Sr2Ag4BiSb3 (C222), Ga substituting for Sb (4-fold site), 1 in 9 by PBEsol (remark: doubtful) -> ΔE_sub 0.3 eV
Al₅Ga₃N₄P₄ (No. 6), Hg_Ga center (next to 3 N and 1 P), site fraction 1/6 by LDA (remark: doubtful: it includes the strain energy of another functional's geometry) -> ΔE_sub 1.5 eV
Au8Ga3Sn2 (C2/m), Ge substituting for Ga (8-fold site), 1 in 6 by MS1 (remark: doubtful: it includes the strain energy of another functional's geometry) -> ΔE_sub 0.5 eV
TiSi₂C₃ (No. 156), Ga_Ti center, site fraction 1/9 by LDA (remark: doubtful: it includes the strain energy of another functional's geometry) -> ΔE_sub 2.2 eV
Cr3Ir (Pm-3n), W substituting for Ir, 1 in 8 by PBEsol -> ΔE_sub 0.8 eV
GaCdCuS₃ (No. 8), P_S center (next to 2 Cd, 1 Cu and 1 Ga), site fraction 1/18 by HSE06 -> ΔE_sub 2.2 eV
Cu₂YMg₂Ge₂ (No. 166), In_Ge center, site fraction 1/8 by r²SCAN -> ΔE_sub 0.9 eV
Nb6VPd (I4/mmm), Pt substituting for Pd, 1 in 4 by optB88-vdW (remark: doubtful: it includes the strain energy of another functional's geometry) -> ΔE_sub -1.0 eV
ordered Hf₀.₄Zr₀.₆C (No. 12), B_C center (next to 4 Hf and 2 Zr), site fraction 1/15 by PBEsol -> ΔE_sub 1.1 eV
Nb3Te (Pm-3n), Re substituting for Nb, 1 in 24 by optB86b-vdW (remark: doubtful: it includes the strain energy of another functional's geometry) -> ΔE_sub 1.3 eV
Zn₉AgIr₂ (No. 123), Cd_Zn center (site 1 of 4), site fraction 1/36 by r²SCAN -> ΔE_sub 0.2 eV
Al₄Ti₂Hf (No. 139), Pb_Al center, site fraction 1/16 by MS2 (remark: doubtful: it includes the strain energy of another functional's geometry) -> ΔE_sub 1.0 eV